Calculated properties

Sc3HfSb2C2 (P3m1) | mBEEF | enthalpy of formation -0.84 eV/atom
Sc8Si5C (I-4) | HSE | enthalpy of formation -0.71 eV/atom
YNiZn4 (P-6m2) | DFT-LDA | enthalpy of formation -0.39 eV/atom
Li4Sr3SnGeN6 (Cm) | GGA-PBEsol | enthalpy of formation -0.59 eV/atom
TaWMoSi6 (Fmm2) | vdW-DF-cx (remark: doubtful: it includes the strain energy of another functional's geometry) | enthalpy of formation -0.44 eV/atom
Mo2OF8 (C2/m) | vdW-DF-C09 (remark: doubtful: the cells may be in different spin or electronic states, so their differences needn't come from the stated change) | enthalpy of formation -2.55 eV/atom
PdAuSn4 (P4/mmm) | HSE | enthalpy of formation -0.25 eV/atom
AlBP2 (Pmn21) | r²SCAN+D3(BJ)+SOC | enthalpy of formation -0.36 eV/atom
Mn2CoAl (P4mm) | MACE-MPA-0 (machine-learned potential) | enthalpy of formation -0.27 eV/atom
LiInAs (P-3m1) | HSE | enthalpy of formation -0.54 eV/atom
ZnPb3S3Se (R3m) | r²SCAN | enthalpy of formation -0.61 eV/atom
Cs2MgPbCl6 (Fm-3m) | GGA-PBEsol | enthalpy of formation -1.79 eV/atom
HgIn2TeSe3 (Cm) | HSE | enthalpy of formation -0.53 eV/atom
MnW5Si2 (P-4m2) | MACE-MPA-0 (machine-learned potential) | enthalpy of formation -0.07 eV/atom
platinum ditelluride (I4/mmm) | SCAN+rVV10 | enthalpy of formation 0.10 eV/atom; vs observed: PtTe2 (P-3m1): formation enthalpy = -14 kcal/mol (298 K)
KLi2Sb (R-3m) | HSE | enthalpy of formation -0.65 eV/atom